r2SCAN+rVV10 gives cubic ScF3(110)/cubic CuBr(110) a work of separation of 0.406 J/m², a shortest distance across of 2.11 Å and an interface dipole of 1.31 eV.
r2SCAN+rVV10 predicts that cubic TiCoSb(100)/cubic GaAs(100), lattice match 2 has a work of separation of 2.59 J/m², a shortest distance across of 2.32 Å and an interface dipole of -0.606 eV.
r2SCAN+rVV10 predicts that P63/mmc BN(0001) on Cmce P(010) has a work of separation of 0.365 J/m², a shortest distance across of 3.43 Å and an interface dipole of -0.227 eV.
r2SCAN+rVV10 predicts that Td-TaIrTe4(001)/hexagonal VP(10-10) has a work of separation of 0.438 J/m², a shortest distance across of 2.71 Å and a contact potential of -0.537 eV.